DFT results

According to GGA-PBEsol, MgTiCuGa (Pmmm, No. 47) has a volume of 15.3 Å³ per atom. According to r²SCAN, Y8Ni (P-62m) has a density of states within about 0.2 eV of the Fermi level of 1.216 states/eV per atom.